## CsRbLi<sub>2</sub>SnSe<sub>4</sub> [P2, No. 3]
hybrid DFT (HSE06) results
mean distance between the tin site and the 4 closest atoms: 2.517 angstrom